Relaxed structures from a DFT study of Hf on Se's site in free-standing monolayer 2H-MoSe2

They can include metastable forms and reference structures, such as a clean host or a free molecule. Learned potentials proposed many of the starting structures, and made any amorphous part.

A slab (HfMo36Se71, charge +2), relaxed in HSE06:
108
Lattice="19.6876 0 0 -9.8438 17.05 0 0 0 19" pbc="T T F"
Se 0.002 1.893 7.646
Se 3.372 1.836 7.738
Se 1.636 4.837 7.733
Se 16.385 1.91 7.767
Se -1.648 4.711 7.837
Se 4.948 4.756 7.833
Se -8.211 16.101 7.84
Se 4.896 16.086 7.833
Se 8.185 16.062 7.752
Se 6.584 1.899 7.86
Se 9.852 1.897 7.876
Se 13.118 1.903 7.858
Se 8.225 4.746 7.877
Se 11.495 4.747 7.891
Se 14.77 4.747 7.889
Se -3.29 7.557 7.914
Se -0.02 7.588 7.878
Se 3.292 7.584 7.872
Se 6.581 7.592 7.881
Se 9.861 7.588 7.905
Se 13.13 7.582 7.919
Se -4.936 10.412 7.934
Se -1.662 10.409 7.911
Se 1.629 10.412 7.885
Se 4.927 10.416 7.885
Se 8.219 10.421 7.899
Se 11.49 10.422 7.924
Se -3.303 13.246 7.912
Se -0.02 13.247 7.89
Se 3.266 13.243 7.866
Se 6.566 13.241 7.864
Se -6.594 13.263 7.926
Se 9.862 13.257 7.899
Se -4.921 16.075 7.876
Se -1.65 16.093 7.881
Se 1.622 16.095 7.863
Mo 1.683 2.863 9.256
Mo 16.445 0.016 9.427
Mo 19.585 0.081 9.368
Mo 18.095 2.706 9.388
Mo 3.266 0.024 9.479
Mo 6.547 0.005 9.522
Mo 9.838 0 9.525
Mo 13.12 0.002 9.499
Mo 8.21 2.847 9.523
Mo 11.495 2.843 9.53
Mo 14.795 2.823 9.501
Mo 4.91 2.867 9.469
Mo 0.016 5.639 9.474
Mo 3.283 5.643 9.482
Mo 16.43 5.637 9.542
Mo 6.569 5.687 9.519
Mo 9.853 5.686 9.545
Mo 1.639 8.507 9.528
Mo 4.928 8.518 9.533
Mo -0.007 11.354 9.547
Mo 3.277 11.358 9.531
Mo 6.568 11.368 9.537
Mo -1.654 14.207 9.546
Mo 1.636 14.204 9.523
Mo 4.921 14.199 9.501
Mo 8.205 14.24 9.504
Mo 13.133 5.675 9.556
Mo -1.647 8.502 9.556
Mo 8.211 8.527 9.55
Mo 11.489 8.526 9.573
Mo 14.769 8.508 9.58
Mo -3.291 11.36 9.573
Mo 9.842 11.376 9.565
Mo 13.112 11.375 9.586
Mo -4.945 14.215 9.559
Mo 11.45 14.255 9.557
Se 16.486 1.849 11.116
Se 3.233 1.906 11.126
Se 6.541 1.915 11.15
Se -1.553 4.575 11.135
Se 1.596 4.622 11.123
Se 4.922 4.734 11.147
Se 4.952 16.119 11.112
Se 8.203 16.193 11.118
Se 9.848 1.893 11.177
Se 13.15 1.881 11.162
Se 8.202 4.734 11.182
Se 11.488 4.723 11.198
Se 14.784 4.697 11.185
Se -3.263 7.527 11.213
Se 0.008 7.523 11.164
Se 3.28 7.534 11.158
Se 6.563 7.571 11.188
Se 9.841 7.571 11.211
Se 13.127 7.56 11.224
Se -4.925 10.413 11.23
Se -1.637 10.403 11.21
Se 1.643 10.401 11.187
Se 4.92 10.416 11.184
Se 8.194 10.423 11.205
Se 11.473 10.423 11.23
Se -6.596 13.298 11.217
Se -3.291 13.27 11.21
Se 0.002 13.261 11.187
Se 3.285 13.265 11.169
Se 6.563 13.286 11.165
Se 9.815 13.293 11.194
Se -4.952 16.132 11.17
Se -1.652 16.115 11.182
Se 1.647 16.104 11.166
Se -8.3 16.286 11.179
Hf 0.523 1.95 11.354

A slab (HfMo36Se71, charge +1, net moment 1 μB), relaxed in HSE06:
108
Lattice="19.6876 0 0 -9.8438 17.05 0 0 0 19" pbc="T T F"
Se 0.002 1.896 7.673
Se 3.341 1.865 7.787
Se 16.396 1.899 7.814
Se -1.647 4.746 7.817
Se 1.642 4.819 7.762
Se -8.148 16.07 7.789
Se 8.136 16.064 7.762
Se 6.569 1.91 7.902
Se 9.849 1.903 7.916
Se 13.128 1.906 7.899
Se 4.937 4.741 7.878
Se 8.214 4.74 7.913
Se 11.491 4.739 7.918
Se 14.768 4.738 7.899
Se -3.287 7.574 7.9
Se -0.007 7.612 7.868
Se 3.294 7.589 7.885
Se 6.572 7.581 7.906
Se 9.852 7.576 7.918
Se 13.128 7.576 7.919
Se -4.925 10.415 7.918
Se -1.65 10.429 7.904
Se 1.64 10.432 7.894
Se 4.926 10.42 7.902
Se 8.208 10.414 7.907
Se 11.489 10.413 7.914
Se 6.561 13.248 7.885
Se -6.571 13.252 7.904
Se -3.285 13.26 7.909
Se -0.007 13.268 7.906
Se 3.272 13.259 7.893
Se 9.85 13.25 7.88
Se -4.902 16.093 7.883
Se -1.639 16.11 7.908
Se 1.63 16.11 7.903
Se 4.892 16.096 7.867
Mo 19.668 0.005 9.323
Mo 1.632 2.858 9.321
Mo -1.565 2.798 9.406
Mo 3.269 0.01 9.481
Mo 6.552 0.01 9.549
Mo 13.129 0.007 9.541
Mo 16.425 0 9.467
Mo 14.802 2.836 9.53
Mo 4.891 2.854 9.52
Mo -3.257 5.659 9.531
Mo 0.012 5.672 9.468
Mo 3.27 5.662 9.505
Mo -1.642 8.522 9.542
Mo 1.641 8.526 9.531
Mo 3.282 11.369 9.549
Mo -4.934 14.216 9.55
Mo 4.924 14.211 9.531
Mo 8.217 14.233 9.506
Mo 11.461 14.235 9.523
Mo 9.842 0.007 9.562
Mo 8.202 2.849 9.564
Mo 11.497 2.845 9.565
Mo 6.561 5.684 9.553
Mo 9.849 5.684 9.57
Mo 13.137 5.679 9.566
Mo -4.916 8.517 9.567
Mo 4.924 8.523 9.551
Mo 8.208 8.525 9.564
Mo 11.489 8.524 9.571
Mo -3.286 11.369 9.563
Mo -0.002 11.369 9.552
Mo 6.568 11.37 9.551
Mo 9.845 11.372 9.555
Mo 13.12 11.369 9.567
Mo -1.648 14.215 9.559
Mo 1.64 14.213 9.552
Se 16.525 1.873 11.133
Se -1.561 4.646 11.132
Se 1.579 4.648 11.114
Se 8.249 16.204 11.114
Se 3.169 1.892 11.16
Se 6.529 1.91 11.191
Se 9.848 1.899 11.214
Se 13.164 1.895 11.196
Se 4.898 4.738 11.179
Se 8.198 4.74 11.215
Se 11.497 4.735 11.22
Se 14.8 4.719 11.194
Se -3.26 7.547 11.198
Se 0.005 7.547 11.159
Se 3.268 7.55 11.177
Se 6.558 7.578 11.208
Se 9.846 7.579 11.221
Se 13.135 7.572 11.22
Se -4.921 10.418 11.216
Se -1.638 10.412 11.203
Se 1.642 10.412 11.195
Se 4.922 10.422 11.2
Se 8.203 10.427 11.208
Se 11.481 10.426 11.217
Se -6.59 13.288 11.193
Se -3.293 13.27 11.208
Se 0 13.264 11.204
Se 3.29 13.268 11.195
Se 6.582 13.291 11.177
Se 9.832 13.286 11.18
Se -4.954 16.125 11.175
Se -1.652 16.113 11.207
Se 1.65 16.109 11.202
Se 4.954 16.118 11.158
Se -8.257 16.209 11.161
Hf 0.377 1.686 11.327

A slab (HfMo36Se71), relaxed in HSE06:
108
Lattice="19.6876 0 0 -9.8438 17.05 0 0 0 19" pbc="T T F"
Se 0.004 1.892 7.702
Se 3.345 1.857 7.82
Se 16.353 1.858 7.82
Se -1.636 4.8 7.82
Se 1.644 4.801 7.819
Se -8.14 16.067 7.82
Se 8.149 16.067 7.82
Se 6.576 1.897 7.938
Se 13.12 1.897 7.938
Se 4.931 4.736 7.927
Se 14.766 4.736 7.927
Se -3.286 7.581 7.938
Se 0.004 7.615 7.911
Se 3.294 7.581 7.937
Se -1.64 10.427 7.946
Se 1.648 10.427 7.946
Se -6.558 13.248 7.939
Se 6.567 13.248 7.938
Se -3.271 13.251 7.947
Se 3.279 13.251 7.946
Se 9.848 13.254 7.927
Se -4.883 16.08 7.912
Se -1.627 16.099 7.947
Se 1.635 16.099 7.946
Se 4.892 16.08 7.911
Se 9.848 1.895 7.958
Se 8.21 4.735 7.957
Se 11.486 4.735 7.957
Se 6.569 7.577 7.957
Se 9.848 7.575 7.964
Se 13.127 7.577 7.957
Se -4.921 10.416 7.958
Se 4.929 10.415 7.958
Se 8.208 10.414 7.958
Se 11.489 10.414 7.958
Se 0.004 13.259 7.953
Mo 0.005 0.019 9.376
Mo -1.618 2.828 9.376
Mo 1.627 2.829 9.374
Mo 16.411 -0.002 9.504
Mo 0.004 5.68 9.503
Mo -6.559 17.048 9.505
Mo 6.567 -0.002 9.583
Mo 4.897 2.833 9.555
Mo 8.201 2.84 9.605
Mo 11.494 2.84 9.604
Mo 14.799 2.833 9.555
Mo -3.257 5.658 9.555
Mo 3.266 5.659 9.554
Mo 6.56 5.677 9.599
Mo 9.848 5.68 9.612
Mo 13.137 5.677 9.599
Mo -4.915 8.517 9.604
Mo -1.637 8.522 9.582
Mo 1.645 8.522 9.582
Mo 4.924 8.517 9.604
Mo 8.207 8.523 9.612
Mo 11.489 8.523 9.612
Mo -6.562 11.369 9.605
Mo -3.277 11.364 9.604
Mo 0.004 11.363 9.6
Mo 3.286 11.364 9.603
Mo 6.57 11.369 9.604
Mo 9.848 11.372 9.6
Mo -8.209 14.234 9.556
Mo -4.918 14.205 9.583
Mo -1.638 14.207 9.601
Mo 1.646 14.207 9.601
Mo 4.927 14.206 9.582
Mo 8.217 14.234 9.555
Mo 0.004 17.048 9.604
Mo 3.285 17.048 9.582
Se 3.162 1.879 11.159
Se 6.528 1.894 11.23
Se 13.168 1.894 11.229
Se 16.534 1.879 11.158
Se -1.563 4.634 11.158
Se 1.572 4.633 11.158
Se 4.894 4.716 11.218
Se 14.803 4.715 11.218
Se -3.259 7.54 11.229
Se 0.004 7.541 11.202
Se 3.268 7.54 11.229
Se -1.636 10.406 11.247
Se 1.644 10.406 11.247
Se -6.58 13.291 11.23
Se -3.286 13.264 11.248
Se 0.004 13.258 11.25
Se 3.294 13.264 11.247
Se 6.588 13.291 11.229
Se 9.848 13.296 11.219
Se -4.947 16.117 11.203
Se -1.646 16.105 11.248
Se 1.654 16.105 11.247
Se 4.955 16.117 11.203
Se -8.249 16.214 11.159
Se 8.257 16.214 11.158
Hf 0.009 1.892 11.298
Se 9.848 1.893 11.254
Se 8.197 4.731 11.256
Se 11.499 4.731 11.256
Se 6.559 7.568 11.256
Se 9.848 7.575 11.263
Se 13.137 7.568 11.256
Se -4.918 10.416 11.254
Se 4.927 10.417 11.253
Se 8.21 10.427 11.256
Se 11.486 10.427 11.257

A slab (HfMo36Se71, charge -1, net moment 1 μB), relaxed in HSE06:
108
Lattice="19.6876 0 0 -9.8438 17.05 0 0 0 19" pbc="T T F"
Se -0.014 1.886 7.708
Se 16.325 1.897 7.771
Se -1.632 4.819 7.802
Se 8.087 16.044 7.821
Se -8.123 16.061 7.788
Se 3.304 1.881 7.853
Se 6.562 1.903 7.943
Se 13.111 1.911 7.938
Se 4.922 4.735 7.936
Se 14.754 4.746 7.913
Se 1.64 4.759 7.852
Se -3.285 7.594 7.917
Se 0.009 7.616 7.901
Se 3.287 7.572 7.94
Se 13.125 7.581 7.943
Se -4.914 10.418 7.939
Se -1.635 10.432 7.933
Se 1.647 10.428 7.942
Se 8.207 10.414 7.949
Se 11.495 10.408 7.942
Se -6.541 13.245 7.918
Se 6.55 13.249 7.933
Se 9.876 13.229 7.88
Se -3.263 13.256 7.933
Se 0.003 13.263 7.947
Se 3.267 13.252 7.939
Se -4.882 16.09 7.902
Se -1.628 16.105 7.946
Se 1.631 16.104 7.949
Se 4.876 16.088 7.915
Se 9.84 1.9 7.961
Se 8.2 4.737 7.961
Se 11.476 4.74 7.953
Se 6.562 7.576 7.959
Se 9.842 7.576 7.958
Se 4.922 10.414 7.953
Mo 18.021 2.835 9.349
Mo 9.831 17.023 9.32
Mo 1.576 2.8 9.437
Mo 3.287 -0.001 9.499
Mo 16.369 0.097 9.496
Mo 14.801 2.851 9.546
Mo -3.266 5.676 9.532
Mo 0.008 5.69 9.502
Mo -8.199 14.222 9.529
Mo 8.279 14.165 9.526
Mo 6.562 0 9.581
Mo 9.843 0.003 9.604
Mo 13.12 0.016 9.581
Mo 4.888 2.836 9.567
Mo 8.193 2.843 9.607
Mo 11.487 2.851 9.603
Mo 3.26 5.655 9.565
Mo 6.552 5.678 9.604
Mo 9.842 5.685 9.609
Mo 13.131 5.688 9.588
Mo -4.913 8.524 9.587
Mo -1.636 8.527 9.567
Mo 1.64 8.524 9.578
Mo 4.916 8.517 9.602
Mo 8.207 8.525 9.606
Mo 11.491 8.523 9.6
Mo -6.553 11.366 9.586
Mo -3.275 11.367 9.588
Mo 0.002 11.366 9.593
Mo 3.279 11.368 9.599
Mo 6.568 11.363 9.593
Mo 9.864 11.374 9.584
Mo -4.91 14.207 9.567
Mo -1.638 14.209 9.594
Mo 1.64 14.204 9.599
Mo 4.897 14.205 9.579
Se -1.578 4.648 11.12
Se -8.265 16.207 11.117
Se 3.158 1.869 11.169
Se 6.521 1.892 11.233
Se 13.165 1.91 11.226
Se 16.533 1.911 11.206
Se 1.563 4.64 11.167
Se 4.887 4.716 11.228
Se 14.801 4.735 11.204
Se -3.26 7.548 11.212
Se -0.002 7.549 11.197
Se 3.26 7.544 11.23
Se 13.14 7.577 11.243
Se -4.915 10.419 11.238
Se -1.638 10.409 11.234
Se 1.64 10.409 11.241
Se 4.925 10.421 11.246
Se 8.215 10.435 11.242
Se 11.495 10.427 11.24
Se -6.573 13.291 11.208
Se -3.286 13.264 11.236
Se -0.001 13.259 11.246
Se 3.284 13.263 11.249
Se 6.595 13.292 11.202
Se 9.885 13.283 11.224
Se -4.952 16.112 11.196
Se -1.65 16.105 11.244
Se 1.652 16.11 11.244
Se 4.949 16.123 11.193
Se 8.241 16.229 11.165
Hf -0.25 1.699 11.292
Se 9.844 1.897 11.253
Se 8.193 4.735 11.257
Se 11.497 4.742 11.251
Se 6.556 7.575 11.253
Se 9.848 7.583 11.256

A slab (HfMo36Se71), relaxed in HSE06:
108
Lattice="19.6876 0 0 -9.8438 17.05 0 0 0 19" pbc="T T F"
Se -0.004 1.893 7.702
Se 3.335 1.857 7.821
Se 16.344 1.858 7.821
Se -1.645 4.802 7.822
Se 1.635 4.802 7.82
Se -8.149 16.067 7.822
Se 8.141 16.068 7.821
Se 6.567 1.897 7.94
Se 13.111 1.897 7.939
Se 4.922 4.736 7.928
Se 14.757 4.737 7.929
Se -3.295 7.582 7.941
Se -0.005 7.616 7.913
Se 3.286 7.581 7.939
Se -1.649 10.427 7.95
Se 1.639 10.427 7.948
Se -6.566 13.248 7.941
Se 6.558 13.248 7.939
Se -3.28 13.251 7.95
Se 3.27 13.251 7.948
Se 9.84 13.253 7.929
Se -4.892 16.08 7.914
Se -1.635 16.099 7.949
Se 1.626 16.099 7.948
Se 4.883 16.08 7.912
Se 9.839 1.896 7.96
Se 8.201 4.735 7.96
Se 11.478 4.736 7.96
Se 6.561 7.577 7.959
Se 9.84 7.576 7.967
Se 13.118 7.577 7.961
Se -4.929 10.416 7.962
Se 4.92 10.415 7.959
Se 8.199 10.414 7.96
Se 11.48 10.414 7.961
Se -0.005 13.259 7.955
Mo -0.003 0.02 9.377
Mo -1.626 2.83 9.376
Mo 1.618 2.83 9.375
Mo -0.004 5.681 9.506
Mo -6.568 17.048 9.506
Mo 6.559 17.048 9.504
Mo 6.558 -0.001 9.585
Mo 9.839 -0.002 9.605
Mo 4.888 2.834 9.557
Mo 8.193 2.84 9.607
Mo 11.486 2.84 9.606
Mo 14.791 2.834 9.556
Mo -3.266 5.659 9.557
Mo 3.257 5.658 9.556
Mo 6.551 5.677 9.601
Mo 9.84 5.68 9.615
Mo 13.128 5.677 9.602
Mo -1.646 8.522 9.585
Mo 1.636 8.523 9.584
Mo 4.915 8.517 9.606
Mo 8.198 8.523 9.614
Mo 11.481 8.523 9.615
Mo 14.764 8.518 9.608
Mo -3.286 11.364 9.607
Mo -0.004 11.363 9.603
Mo 3.277 11.364 9.605
Mo 6.562 11.369 9.606
Mo 9.839 11.373 9.602
Mo 13.117 11.369 9.608
Mo -8.217 14.234 9.558
Mo -4.927 14.206 9.586
Mo -1.646 14.207 9.603
Mo 1.637 14.207 9.602
Mo 4.918 14.206 9.583
Mo 8.209 14.234 9.556
Mo 3.277 17.048 9.583
Se 3.152 1.879 11.159
Se 6.519 1.895 11.231
Se 13.161 1.894 11.23
Se 16.526 1.879 11.158
Se -1.571 4.633 11.16
Se 1.563 4.634 11.159
Se 4.885 4.715 11.22
Se 14.794 4.715 11.221
Se -3.268 7.54 11.232
Se -0.004 7.542 11.205
Se 3.259 7.54 11.23
Se 1.636 10.407 11.249
Se -6.589 13.292 11.233
Se 3.286 13.265 11.248
Se 6.579 13.292 11.23
Se 9.839 13.297 11.22
Se -4.956 16.118 11.206
Se -1.654 16.106 11.25
Se 1.646 16.105 11.249
Se 4.947 16.117 11.203
Se -8.258 16.214 11.16
Se 8.249 16.214 11.158
Hf -0.001 1.9 11.298
Se 9.84 1.893 11.255
Se 8.188 4.731 11.258
Se 11.49 4.73 11.259
Se 6.55 7.568 11.258
Se 9.839 7.575 11.266
Se 13.128 7.568 11.259
Se -4.927 10.417 11.257
Se -1.644 10.407 11.25
Se 4.918 10.417 11.255
Se 8.201 10.428 11.258
Se 11.477 10.428 11.259
Se -3.294 13.265 11.25
Se -0.004 13.259 11.252

A slab (HfMo36Se71, charge +2), relaxed in rev-vdW-DF2:
108
Lattice="19.8217 0 0 -9.9108 17.1661 0 0 0 19" pbc="T T F"
Se 0.007 1.909 7.639
Se 3.387 1.859 7.737
Se 1.652 4.865 7.726
Se 8.233 16.17 7.743
Se 16.503 1.924 7.773
Se -1.658 4.747 7.827
Se 4.981 4.788 7.83
Se -8.255 16.209 7.821
Se 4.934 16.202 7.84
Se 6.629 1.916 7.858
Se 9.92 1.913 7.876
Se 13.21 1.919 7.859
Se 8.28 4.779 7.876
Se 11.572 4.779 7.888
Se 14.87 4.778 7.883
Se -3.312 7.614 7.9
Se -0.016 7.643 7.868
Se 3.317 7.638 7.868
Se 6.624 7.643 7.879
Se 9.926 7.638 7.898
Se 13.218 7.633 7.909
Se -4.967 10.485 7.921
Se -1.67 10.484 7.9
Se 1.644 10.488 7.878
Se 4.961 10.488 7.883
Se 8.273 10.491 7.893
Se 11.568 10.492 7.913
Se -3.321 13.341 7.902
Se -0.015 13.343 7.886
Se 3.293 13.339 7.865
Se 6.611 13.333 7.863
Se 9.926 13.347 7.886
Se -6.633 13.352 7.91
Se -4.95 16.191 7.866
Se -1.657 16.208 7.878
Se 1.638 16.21 7.865
Mo 1.685 2.887 9.282
Mo 19.732 0.07 9.375
Mo 18.237 2.74 9.414
Mo 3.29 0.025 9.492
Mo 6.593 0.009 9.54
Mo 9.907 0.004 9.548
Mo 13.212 0.007 9.525
Mo 16.565 0.022 9.453
Mo 14.899 2.844 9.522
Mo 4.94 2.886 9.49
Mo 8.265 2.869 9.546
Mo 0.017 5.677 9.485
Mo 3.3 5.681 9.5
Mo 6.613 5.727 9.54
Mo 1.652 8.569 9.543
Mo 1.651 14.305 9.545
Mo 4.957 14.299 9.525
Mo 8.264 14.341 9.52
Mo 11.575 2.866 9.553
Mo -3.276 5.684 9.552
Mo 9.919 5.726 9.565
Mo 13.222 5.716 9.571
Mo -1.658 8.564 9.566
Mo 4.963 8.577 9.553
Mo 8.267 8.586 9.568
Mo 11.567 8.585 9.586
Mo 14.87 8.569 9.59
Mo -3.312 11.441 9.584
Mo -0.005 11.434 9.562
Mo 3.302 11.439 9.55
Mo 6.615 11.447 9.557
Mo 9.91 11.453 9.577
Mo 13.203 11.453 9.595
Mo -4.979 14.314 9.569
Mo -1.663 14.307 9.562
Mo 11.534 14.351 9.561
Se 3.25 1.919 11.169
Se 6.582 1.93 11.194
Se 9.915 1.91 11.222
Se 13.243 1.9 11.209
Se 16.607 1.874 11.161
Se -1.566 4.624 11.17
Se 1.603 4.655 11.161
Se 14.89 4.737 11.222
Se 4.951 4.767 11.19
Se 8.258 4.769 11.226
Se 11.569 4.761 11.241
Se -3.286 7.584 11.246
Se 0.007 7.575 11.198
Se 3.299 7.585 11.199
Se 6.608 7.625 11.231
Se -1.649 10.475 11.244
Se 1.654 10.474 11.227
Se 4.954 10.488 11.226
Se 8.253 10.495 11.245
Se -6.64 13.389 11.247
Se -3.316 13.363 11.244
Se 0.002 13.353 11.227
Se 3.31 13.357 11.214
Se 6.614 13.379 11.207
Se 9.889 13.384 11.227
Se -4.987 16.242 11.207
Se -1.664 16.227 11.223
Se 1.66 16.217 11.213
Se 4.992 16.234 11.159
Se 8.273 16.307 11.162
Se -8.346 16.38 11.212
Se 9.911 7.626 11.25
Se 13.218 7.616 11.26
Se -4.958 10.486 11.262
Se 11.553 10.496 11.263
Hf 0.501 1.896 11.361

A slab (HfMo36Se71, charge +1, net moment 1 μB), relaxed in rev-vdW-DF2:
108
Lattice="19.8217 0 0 -9.9108 17.1661 0 0 0 19" pbc="T T F"
Se 0.003 1.906 7.661
Se 8.193 16.172 7.75
Se 3.359 1.877 7.779
Se 16.511 1.912 7.812
Se -1.659 4.771 7.815
Se 1.654 4.846 7.751
Se -8.206 16.179 7.78
Se 6.614 1.919 7.896
Se 9.915 1.914 7.913
Se 13.216 1.917 7.893
Se 4.969 4.77 7.871
Se 8.269 4.77 7.908
Se 11.568 4.77 7.913
Se 14.868 4.768 7.893
Se -3.311 7.623 7.895
Se 3.315 7.639 7.879
Se 6.616 7.63 7.901
Se 9.918 7.626 7.914
Se 13.216 7.625 7.914
Se -0.009 7.657 7.864
Se -4.959 10.484 7.914
Se -1.662 10.497 7.899
Se 1.65 10.5 7.889
Se 4.959 10.489 7.897
Se 8.264 10.483 7.901
Se 11.567 10.482 7.909
Se -6.613 13.34 7.897
Se -3.308 13.348 7.905
Se 3.294 13.348 7.888
Se 6.605 13.337 7.878
Se 9.917 13.339 7.872
Se -0.008 13.355 7.902
Se -4.935 16.201 7.877
Se -1.651 16.217 7.904
Se 1.641 16.218 7.898
Se 4.927 16.206 7.862
Mo 19.8 0.004 9.336
Mo 1.639 2.877 9.337
Mo -1.567 2.809 9.431
Mo 3.287 0.009 9.495
Mo 16.542 0.005 9.482
Mo 4.921 2.867 9.534
Mo 14.903 2.851 9.546
Mo -3.276 5.695 9.548
Mo 0.008 5.699 9.484
Mo 3.288 5.697 9.519
Mo 1.652 8.58 9.548
Mo 4.958 14.306 9.546
Mo 8.272 14.333 9.519
Mo 11.541 14.333 9.535
Mo 6.596 0.009 9.566
Mo 9.908 0.004 9.58
Mo 13.218 0.006 9.558
Mo 8.256 2.866 9.583
Mo 11.575 2.863 9.584
Mo 6.604 5.72 9.57
Mo 9.915 5.721 9.588
Mo 13.225 5.716 9.583
Mo -4.95 8.572 9.585
Mo -1.655 8.577 9.56
Mo 4.957 8.578 9.568
Mo 8.263 8.581 9.581
Mo 11.566 8.581 9.589
Mo -3.308 11.444 9.582
Mo -0.003 11.442 9.57
Mo 3.303 11.444 9.566
Mo 6.613 11.446 9.568
Mo 9.912 11.448 9.571
Mo 13.209 11.445 9.584
Mo -4.968 14.311 9.567
Mo -1.66 14.31 9.578
Mo 1.652 14.308 9.569
Se 3.185 1.905 11.194
Se 6.569 1.921 11.231
Se 13.254 1.906 11.236
Se 16.637 1.886 11.175
Se -1.573 4.673 11.176
Se 1.59 4.677 11.154
Se 14.901 4.748 11.231
Se 4.928 4.765 11.216
Se -3.283 7.595 11.238
Se 0.004 7.59 11.197
Se 3.289 7.596 11.215
Se 6.602 7.626 11.248
Se -1.65 10.48 11.244
Se 1.652 10.479 11.235
Se 4.955 10.491 11.239
Se 8.259 10.498 11.248
Se -6.637 13.378 11.232
Se -3.317 13.359 11.249
Se 0 13.352 11.243
Se 3.314 13.357 11.234
Se 6.628 13.382 11.215
Se 9.9 13.378 11.216
Se -4.992 16.234 11.214
Se -1.665 16.221 11.248
Se 1.662 16.217 11.243
Se 4.991 16.229 11.195
Se -8.316 16.317 11.195
Se 8.308 16.315 11.153
Hf 0.344 1.708 11.339
Se 9.914 1.91 11.254
Se 8.252 4.77 11.255
Se 11.574 4.765 11.26
Se 9.912 7.629 11.261
Se 13.223 7.621 11.261
Se -4.956 10.487 11.256
Se 11.557 10.497 11.256

A slab (HfMo36Se71), relaxed in rev-vdW-DF2:
108
Lattice="19.8217 0 0 -9.9108 17.1661 0 0 0 19" pbc="T T F"
Se 0.001 1.907 7.687
Se 3.358 1.875 7.801
Se 16.466 1.876 7.803
Se -1.651 4.829 7.803
Se 1.651 4.83 7.801
Se -8.204 16.182 7.801
Se 8.205 16.183 7.802
Se 6.617 1.911 7.917
Se 9.911 1.91 7.939
Se 13.206 1.911 7.918
Se 4.958 4.769 7.906
Se 8.261 4.769 7.937
Se 11.561 4.769 7.938
Se 14.865 4.77 7.907
Se -3.311 7.635 7.918
Se 3.312 7.635 7.917
Se 6.609 7.63 7.937
Se 9.911 7.629 7.944
Se 13.213 7.63 7.938
Se 0 7.666 7.892
Se -4.958 10.489 7.939
Se -1.655 10.499 7.927
Se 1.655 10.5 7.927
Se 4.958 10.489 7.938
Se 8.259 10.488 7.937
Se 11.563 10.488 7.937
Se -6.606 13.341 7.917
Se -3.297 13.344 7.927
Se 3.298 13.344 7.927
Se 6.606 13.342 7.917
Se 9.911 13.349 7.906
Se 0 13.351 7.933
Se -4.923 16.194 7.892
Se -1.642 16.211 7.927
Se 1.643 16.211 7.927
Se 4.924 16.194 7.892
Mo 0.001 0.024 9.386
Mo -1.629 2.848 9.388
Mo 1.632 2.849 9.386
Mo 3.299 0.003 9.507
Mo 16.523 0.003 9.508
Mo 0 5.716 9.508
Mo 6.607 0.001 9.585
Mo 9.911 0 9.606
Mo 13.215 0.001 9.585
Mo 4.924 2.851 9.556
Mo 8.253 2.861 9.607
Mo 11.57 2.861 9.607
Mo 14.899 2.851 9.557
Mo -3.279 5.699 9.557
Mo 3.28 5.699 9.556
Mo 6.599 5.717 9.601
Mo 9.911 5.721 9.614
Mo 13.223 5.717 9.602
Mo -4.952 8.577 9.607
Mo -1.652 8.582 9.585
Mo 1.653 8.582 9.585
Mo 4.952 8.577 9.606
Mo 8.258 8.584 9.614
Mo 11.564 8.584 9.614
Mo -6.611 11.45 9.607
Mo -3.303 11.444 9.607
Mo 0 11.442 9.603
Mo 3.304 11.444 9.606
Mo 6.611 11.45 9.607
Mo 9.911 11.454 9.601
Mo -8.266 14.337 9.557
Mo -4.956 14.305 9.585
Mo -1.653 14.306 9.603
Mo 1.654 14.306 9.603
Mo 4.957 14.305 9.585
Mo 8.267 14.338 9.556
Se 3.181 1.895 11.187
Se 16.641 1.895 11.188
Se -1.579 4.668 11.188
Se 1.581 4.668 11.186
Se 4.921 4.749 11.241
Se 14.901 4.749 11.242
Se 0.001 7.593 11.228
Se 9.911 13.391 11.241
Se -4.987 16.231 11.227
Se 4.987 16.231 11.228
Se -8.309 16.325 11.188
Se 8.311 16.325 11.187
Hf 0.003 1.906 11.313
Se 6.567 1.909 11.254
Se 9.911 1.908 11.278
Se 13.255 1.909 11.255
Se 8.248 4.765 11.28
Se 11.574 4.765 11.281
Se -3.285 7.594 11.255
Se 3.286 7.593 11.254
Se 6.599 7.622 11.28
Se 9.911 7.629 11.287
Se 13.223 7.622 11.281
Se -4.956 10.49 11.278
Se -1.651 10.479 11.273
Se 1.651 10.479 11.272
Se 4.956 10.49 11.278
Se 8.262 10.501 11.28
Se 11.56 10.501 11.281
Se -6.629 13.385 11.255
Se -3.312 13.358 11.273
Se 0 13.351 11.275
Se 3.313 13.357 11.272
Se 6.63 13.385 11.254
Se -1.661 16.217 11.272
Se 1.662 16.217 11.273
